DFT results

Within LAK on r²SCAN geometries, an In atom (neighbours O at 2.03, 2.06, 2.07 and 2.08 Å; nearest metal In at 3.36 Å; 5.95 Å from the defect) at an O vacancy holding one H (charge 0; as H on metal; the missing O was bonded to 2 Ga and 1 Zn; nearest metals Ga at 1.8 Å, Ga at 1.8 Å, In at 3.0 Å, Zn at 3.1 Å and Zn at 4.0 Å) in amorphous InGaZnO4 of low density (5.24 g/cm³) (remark: a learned potential made the glass; this form is never the stable one in HSE06) is found to have a s contribution to the local spin moment in the PAW sphere of 0.002 electrons, an atomic p spin population (PAW sphere) of 0.001 electrons and a l = 2 spin population in the atom's PAW augmentation sphere of 0.000 electrons.